First-principles data

compound & space group & system & functional & result \\
\hline
orthorhombic ZnMg$_2$O$_3$(1 0 0) surface & Cmc2$_1$, orthorhombic & 14.7 Å film & SCAN & electron affinity (EA) 2.67 eV \\
Ti4CoZn3 & P4/mmm & (110) surface, 8.5 Å film & DFT-r2SCAN & mean density of states in a window of roughly ±0.2 eV centred on E$_F$ 0.636 states/eV per atom; DOS spin polarization near E$_F$ 7.62 %; maximum site-projected spin moment 1.625 Bohr magnetons \\
orthorhombic Ni$_3$IrCo$_2$GeSi$_5$ & Pmm2, orthorhombic & - & DFT-r2SCAN & average distance between Ir and its 6 nearest neighbours 2.496 angstrom \\
monoclinic Ga$_6$In$_2$N$_7$Sb & Pm, monoclinic & neutral point defect In$_{i}$, 32-atom cell, from the pure elements & DFT-r2SCAN & energy of formation -0.02 eV \\